First-principles data

When InPO3 (R3m) (+1.5% uniaxial strain along [11-20], other dimensions held) is calculated with rev-vdW-DF2, the mean distance to the closest neighbouring atom is 1.684 angstrom, the shortest P–X distance (X in the first shell) is 1.541 angstrom and the longest P–neighbour distance in the first coordination sphere is 1.544 angstrom. We ran DFT-r2SCAN on Pb4SeSTe2 (P4/mmm) (+3% shear strain between [001] and [110]) and found that its mean distance to the closest neighbouring atom is 3.164 angstrom, its shortest S–X distance (X in the first shell) is 3.164 angstrom and its longest S–neighbour distance in the first coordination sphere is 3.168 angstrom. When MoReS8W2 (#187) (+4.5% [1-100]/[0001] shear strain) is calculated with PBE+D3(BJ), the mean distance to the closest neighbouring atom is 2.399 angstrom, the shortest S–X distance (X in the first shell) is 2.388 angstrom and the longest S–neighbour distance in the first coordination sphere is 2.411 angstrom. We ran DFT-PBE on Sn2Si3CGe4 (R3m) (+3% biaxial strain in the (0001) plane, other dimensions held) and found that its mean distance to the closest neighbouring atom is 2.401 angstrom, its shortest C–X distance (X in the first shell) is 2.220 angstrom and its longest C–neighbour distance in the first coordination sphere is 2.440 angstrom.